a-Si$_4$O$_5$N$_2$, one CO2 molecule by r²SCAN+rVV10 (remark: not checked against measurements; a learned potential made the glass; for the intact gas, which may also react with the glass) => permeation energy barrier ΔE$_{perm}$ (top of the easiest pathway through the glass, with the free gas as zero), median value for 5 cells 1.39 eV, permeation barrier including zero-point energy, from the gas phase to the top of the easiest path through the glass (median over 5 cells) 1.44 eV, median diffusion activation energy E$_D$ (5 cells, maximum along the most favourable pathway through the glass, measured from the most stable site) 1.93 eV, diffusion activation barrier E$_D$ with zero-point vibrational energy (deepest well to the highest point on the easiest path through the amorphous matrix, median for 5 cells) 1.95 eV
phosphosilicate glass (PSG) with P:Si = 1:8 (Si$_{32}$P$_4$O$_{74}$ model), one Xe atom, at one cell's bottleneck, in a ring of 8 Si and 8 O atoms, centred 1.81 Å from the nearest atom of the undisturbed glass, closest contact Xe to O 2.74 Å by rev-vdW-DF2 on r²SCAN+rVV10 geometries (remark: not checked against measurements; the glass is a bond-switching model) => permeation barrier (highest point on the lowest-barrier path through the glass, relative to the free gas) 2.53 eV, diffusion barrier (highest point on the lowest-barrier path through the glass, relative to the lowest-energy site) 2.65 eV